Within r2SCAN+rVV10, a surface W atom (bonded to 10 W, and to Si of the adsorbate; level with the adsorbate-free surface's top heavy atom) beside the adsorbed product of the step SiCl4 → SiCl3* + Cl* on clean W(110) (coverage 0.88 per nm²) (remark: the product may have lower forms) is found to have a d$_{min}$(W–W) of 2.70 Å, a longest W–W bond of 3.20 Å and a W(surface)-Si(adsorbate) bond distance of 2.43 Å.